Computed values

baddeleyite-type hafnium oxide, interstitial Ta (Ta_i), charge state -1; r²SCAN (remark: such values missed their lab check, which had only other elements; the frozen core may make Hf's shifts 10 to 20% too large); Hf 4f binding energy shift from the defect-free crystal in the initial-state approximation, for one atom 2.6 Å from the defect centre (lower value of 2 site types at this distance) -1.21 eV; Hf 4f BE shift vs. defect-free bulk in the initial-state approximation (single atom 2.6 Å from the defect centre, higher-valued of 2 environments at this distance) -1.03 eV; Hf 4f binding energy shift from the defect-free crystal in the initial-state approximation, for one atom 2.8 Å from the defect centre (lower value of 2 site types at this distance) -0.76 eV; Hf 4f BE shift vs. defect-free bulk in the initial-state approximation (single atom 2.8 Å from the defect centre, higher-valued of 2 environments at this distance) -0.57 eV; Hf 4f binding energy shift from the defect-free crystal in the initial-state approximation, for one atom 3.0 Å from the defect centre (lower value of 2 site types at this distance) -0.65 eV; Hf 4f BE shift vs. defect-free bulk in the initial-state approximation (single atom 3.0 Å from the defect centre, higher-valued of 2 environments at this distance) -0.19 eV
C15 Al2Sc, J ∥ [1-10] on (110), single crystal, Fuchs-Sondheimer-type diffuse surfaces with p = 0; r²SCAN + a Boltzmann size-effect model (remark: not checked against measurements; its bulk resistivity comes from a calculation that missed its lab check); electrical resistivity as a 5 nm thin film at 295 K 30.3 μΩ-cm; electrical resistivity as a 10 nm thin film at 295 K 23.1 μΩ-cm; electrical resistivity as a 20 nm thin film at 295 K 19.3 μΩ-cm
rutile tin dioxide, migration of the W_Sn–Vac_Sn pair, path: the lowest for long-range travel along one line, charge -2; r²SCAN (remark: not checked against measurements); lowest principal value of the migration dipole tensor, P_saddle − ⟨P_ground⟩ with the ground state averaged over its orientations (positive when it dilates the lattice) -10.0 eV; intermediate principal value of the saddle-point elastic dipole tensor relative to the orientation-averaged ground state (positive = expansive) -8.2 eV; ΔP_max, largest principal elastic dipole of the transition state after subtracting the orientation-averaged ground-state dipole (positive for dilatation of the crystal) 21.2 eV
ion-pair production in the gas phase (e + SiH3O → Si(O)H2⁺ + H⁻ + e), parent molecule: siloxy radical; r²SCAN-D4//ωB97X-D3(BJ) (remark: not checked against measurements); Eth (thermochemical, 0 K) 11.11 eV
CH2OH_ad → CHOH_ad + H_ad on Al-terminated γ-TiAl (110); rev-vdW-DF2 (remark: not checked against measurements); reaction energy for separately adsorbed reactants and products -0.15 eV
gas-phase reaction [In(NMe2)]2 → 2 In(NMe2); ωB97M-V//PBE0-D3(BJ) (remark: not checked against measurements); dissociation enthalpy (T = 298 K) 115.6 kJ/mol; free energy change ΔG for the reaction at 298 K, 1 bar 65 kJ/mol; free energy change ΔG for the reaction at 500 K, 1 bar 29 kJ/mol; free energy change ΔG for the reaction at 700 K, 1 bar -7 kJ/mol
a free-standing (112) film of 8 cation layers cut from tetragonal (P42/nmc) ZrO2, indexed on a 3.6 × 3.6 × 5.2 Å cell, 2×1 cell, bare; r²SCAN+rVV10 (remark: not checked against measurements; it may have no barrier to the lower form; only metastable); ⟨d_bond⟩ in cation layer 1 from the surface (both faces averaged) 2.090 Å; ⟨d_bond⟩ in cation layer 2 from the surface (both faces averaged) 2.117 Å; ⟨d_bond⟩ in cation layer 3 from the surface (both faces averaged) 2.163 Å; ⟨d_bond⟩ in cation layer 4 from the surface (both faces averaged) 2.148 Å
tetragonal dimolybdenum nitride (space group I41/amd), isolated 0.79 nm thick (001) slab, 12 atomic layers, 300 K, current along the more conductive in-plane <100> axis; PBEsol + non-self-consistent spin-orbit coupling on rescaled r²SCAN geometries (remark: not checked against measurements); width-normalised Sharvin conductance GSh/W 7.01 G₀/nm; specific ballistic conductance Gb/A 0.690 ×10¹⁵ S/m²; bulk-normalized ballistic conductance per area 0.733; bulk-normalized conductivity (CRTA, same τ as bulk) 0.925
Zn-Si co-doped h-BN-like AlN (8.33% Zn, 8.33% Si of cation sites), constrained to be planar, zero pressure, one Al40Zn4Si4N48 SQS; r²SCAN (remark: not checked against measurements); relative energy (wurtzite phase = 0) 267.4 meV per formula unit
the gas-phase protolysis Ga(CH3)3 + H2O2 → Ga(CH3)2(OOH) + CH4; transition-state theory with Eckart tunneling on r²SCAN-D4//ωB97X-D3(BJ) (remark: the same calculation in ωB97M-V missed its lab check on rates); log10 rate constant (cm3 molecule-1 s-1, 100 °C, high-P limit) -15.7; log10 rate constant (cm3 molecule-1 s-1, 200 °C, high-P limit) -15.3; log10 rate constant (cm3 molecule-1 s-1, 300 °C, high-P limit) -15.0; log10 rate constant (cm3 molecule-1 s-1, 400 °C, high-P limit) -14.7
transition state for diffusion of H into the Ru/Si-terminated CsCl-type RuSi(110) surface, H coverage 1.4 atoms/nm², between the most stable subsurface sites at depths of up to 2.15 Å and 2.15–4.3 Å; rev-vdW-DF2; H z-coordinate relative to the top atoms of the clean slab (positive towards vacuum) -2.22 Å; shortest H–Ru distance 1.68 Å; shortest H–Si distance 1.77 Å; Bader effective charge of H -0.36 e
InGaZnO4 in the R3m structure with 6.25% F occupancy of the O positions (dopant density 3.1×10²¹ cm⁻³), crystal with Ga and Zn in separate layers, periodic array of neutral dopants, site beside 1 Ga and 3 Zn, at the undoped r2SCAN lattice, site symmetry 3m, no spin-orbit coupling; HSE06 on r²SCAN geometries (remark: not checked against measurements; another form is close in energy, and other methods may prefer it); root-mean-square matrix element for electron scattering by dopants, multiplied by the cell volume, at wavevector transfer 1.12 Å⁻¹ and 2.69 eV from the band edge 29 eV Å³
single Sr impurity in carbon-doped silicon oxide (SiCOH) with 25% CH2 bridging, q = +2, average of the lowest-energy sites of the cells; r²SCAN (remark: the glass is a bond-switching model); QB(Sr) 1.72 e; net spin magnetization 0 Bohr magnetons
amorphous In-Zn-O with In:Zn = 1:3, O atom (bonded to 1 In and 3 Zn at 1.95 to 2.08 Å), quenched sample no. 3, free of defects; LAK on r²SCAN geometries (remark: such values missed their lab check; a learned potential made the glass); ¹⁷O C_Q 1.94 MHz
amorphous Al2O3 with 7.2 OH per nm², bis(cyclopentadienyl)dihydridomolybdenum adsorbed on a full inhibitor layer of acetylacetone (enol) (bound by Hacac + OH* → C5H7O2* + H2O; 3.6 per nm²), less one molecule per cell,, 1.11 nm² cell, gas at 10 Pa; transition-state theory on HSE06-D3(BJ)//r²SCAN+rVV10 (remark: not checked against measurements; one patch of a glass that a learned potential made; the slab has a lower form; with estimated vibrations); log10(equilibrium coverage) of the molecularly adsorbed species at 250 °C, as a fraction of sites and with reactions neglected -7.2
aqueous conversion of [Cd(OH)2(H2O)3] (distorted square pyramidal, singlet) to [Cd(OH)2(H2O)] (T-shaped, singlet), mass-balanced with liquid-phase water; r²SCAN-D4/SMD//B3LYP-D4 with no outer waters (remark: not checked against measurements); ΔG° at 25 °C 2.8 kJ/mol
N2H4* + Br* → NH2NH* + HBr* on the N-terminated ε-TaN(10-11) surface; harmonic transition-state theory on r²SCAN+rVV10//rev-vdW-DF2 (remark: the same calculation in rev-vdW-DF2 missed its lab check on barriers); log₁₀(k1/s⁻¹), forward step, per site with θ = 1 for each adsorbed reactant, T = 200 °C -6.4; log₁₀(k1/s⁻¹), forward step, per site with θ = 1 for each adsorbed reactant, T = 300 °C -2.9; log₁₀(k1/s⁻¹), forward step, per site with θ = 1 for each adsorbed reactant, T = 400 °C -0.5; log10 of the reverse rate constant in s⁻¹ at 300 °C, per site at unit coverages 7.7
O vacancy in an m-HfO2(010) stack contacted on both sides by TiN(001) electrodes, site in the monoclinic-phase HfO2 film with 3 Hf bonds, 4.3 Å from the electrode's outermost plane at interface 1, 9.4×10¹³ cm⁻²; LAK (remark: one site in one model; not checked against measurements); formation energy with the electron reservoir at the electrode Fermi level and O2 molecules as the atomic reservoir 6.17 eV; E_scav of this O onto an interior N site of the electrode, that N pushed towards or into the interface (negative = favourable) 6.43 eV; energy cost of moving oxygen from this site into an existing nitrogen vacancy in the electrode (negative when favourable) 1.73 eV; segregation energy of this site's O to the nearer interface (negative = segregation favored) -0.37 eV
InCl3 on 2×1-reconstructed Si0.5Ge0.5(100) with both atoms of each dimer capped by one H, adsorbed as the whole molecule, 0.82 per square nanometre; r²SCAN+rVV10 (remark: one random arrangement of the alloy; at best metastable, as a reacted form is lower in r2SCAN+rVV10); surface distortion energy 0.14 eV; distortion energy of the adsorbate, E_dist,ads 0.16 eV; interaction term of the adsorption energy, with adsorbate and surface in their deformed geometries -1.13 eV; nonlocal dispersion contribution to the adsorption energy -0.34 eV; adsorption ΔZPE 0.02 eV; largest harmonic wavenumber of the adsorbed species 376 cm⁻¹
H/Si(111), coverage 15.6 H nm⁻², adsorbed on the clean 2×2 adatom/rest-atom reconstruction, surface area of 1.53 nm² per cell; r²SCAN+rVV10 (remark: a rebuilt layer, which a real surface needn't reach); broken back-bond count per simulation cell 12
gas-phase dissociative electron attachment e⁻ + EtPO3H2 → CH2P(O)(OH)2 + CH3⁻, parent molecule: ethylphosphonic acid; B2GP-PLYP-D3(BJ)//ωB97X-D3(BJ) (remark: not checked against measurements); Eth (thermochemical, 0 K) 3.81 eV
gas-phase dissociation Ru(cod)⁻ → Ru⁻ + cod, cod: 1,5-cyclooctadiene; ωB97M-V//ωB97X-D3(BJ) (remark: not checked against measurements; an atom's spin-orbit lowering may be too small; more diffuse functions might bind the anion more); dissociation energy at 0 K 1.97 eV
amorphous In-Ga oxide (In:Ga = 2:1), In atom (bonded to 6 O; 2.69 Å from the defect) at interstitial H (charge +1; as a hydroxyl; nearest metals Ga at 2.5 Å, Ga at 2.6 Å, In at 2.7 Å, In at 2.8 Å and In at 2.9 Å); r²SCAN (remark: such values missed their lab check, which had only other elements; a learned potential made the glass); ¹¹⁵In NMR quadrupolar coupling parameter C_Q 271 MHz; asymmetry parameter of the nuclear quadrupole interaction 0.47
surface reaction NH3_ads → NH2_ads + H_ads on Mo(110) with 1.7 × 10¹⁴ cm⁻² of preadsorbed (CH3)3CN, in-plane cell area 1.75 nm²; r²SCAN+rVV10//rev-vdW-DF2 (remark: the same calculation in rev-vdW-DF2 missed its lab check on clean surfaces' barriers); forward barrier Ea,fwd, referenced to the adsorbed reactant 0.68 eV; activation energy of the reverse reaction from the separately adsorbed products 1.78 eV
β-silicon carbide, La substitutional on C (La_C), q = +3, La displaced from the lattice site after relaxation; PBEsol (partly with r²SCAN force constants) + T-matrix (remark: not checked against measurements; the defect's scattering is probably a little low; a weak resonance can come from the cell's size; from a small supercell, whose images affect the defect strongly); phonon frequency at the scattering resonance 2.9 THz
Ru(cyclo[CCHCHCHCHCH])(tmm) adsorbed on Ru(0001), tmm: trimethylenemethane; rev-vdW-DF2; shortest ruthenium-ruthenium bond from adsorbate to surface 2.39 Å; shortest interfacial C–Ru bond, adsorbate C to surface Ru 2.11 Å; shortest interfacial H–Ru bond, adsorbate H to surface Ru 2.00 Å; max. Ru-C bond length (adsorbate) 2.09 Å; d_max(C-C) within the adsorbate 1.47 Å; intramolecular C–H bond length of the adsorbed species 1.15 Å
F_i in amorphous Ga2O3, site where it relaxes to a fluoride ion in charge state -1, F coordinated to two Ga atoms at 1.86 and 2.23 Å, EF at the CBM, relative to ½F2; HSE06 (relaxed in HSE06) (remark: a learned potential made the glass; not checked against measurements; one site in one model); energy of formation for charge state -1 -3.45 eV
reaction chd* → cyclo[CH2CHCHCHCHCH]* + H* on Si-terminated TiSi(210) (axes b < c < a), chd: 1,3-cyclohexadiene; RPBE//rev-vdW-DF2 (remark: not checked against measurements); reaction energy for separately adsorbed reactants and products 0.55 eV
adsorbed C2H4 on amorphous InGaZnO4 at an OH coverage of 6.9 groups per nm², adsorbed as the whole molecule, 0.86 per square nanometre; rev-vdW-DF2//r²SCAN+rVV10 (remark: not checked against measurements; one small patch, and a learned potential made the glass; the surface is metastable, as it has a lower form; a bond of the surface opens); adsorption energy E_ads (negative = exothermic) -0.67 eV
isolated system of one neutral selenium atom and one neutral antimony atom, lowest electronic state found, head-on collision, vs. center-of-mass energy; scalar-relativistic LDA (remark: not checked against measurements); closest-approach distance at 1000 eV 0.667 Å; closest-approach distance at 3000 eV 0.4715 Å
β-Si3N4(0001) with 6.0 NH2 and 6.0 NH per nm², reaction N-Hf(NMe2)3* + N2H4 → N-Hf(NMe2)2(NHNH2)* + HNMe2 (co-reactant's ligand exchange; following N-H* + Hf(NMe2)4 → N-Hf(NMe2)3* + HNMe2; the grafted Hf is bonded to one NH and one NH2 of the surface), 1.50 nm² cell; r²SCAN+rVV10 (remark: this method missed its lab check on barriers; a higher saddle may lie on the way); barrier height referenced to the adsorbed state 1.15 eV; ΔE‡ measured from the infinitely separated reactants 0.21 eV; barrier for the back reaction of the adsorbed products 0.88 eV
amorphous WO3, OH coverage 4.1 nm⁻² (native WOx model), reaction Hf(NMe2)4 → HfC8H24N4(H2)* (in which the surface's O-H bond parts, with what it took from the surface in brackets; Hf(NMe2)4 = tetrakis(dimethylamido)hafnium) at a full inhibitor layer of acetic acid (bound by AcOH + OH* → C2H3O2* + H2O; 3.4 per nm²), less one molecule per cell,, A = 1.46 nm² per cell; r²SCAN+rVV10 (remark: one patch of a glass that a learned potential made); Bader charge on the reacting O atom in the transition state -1.14 e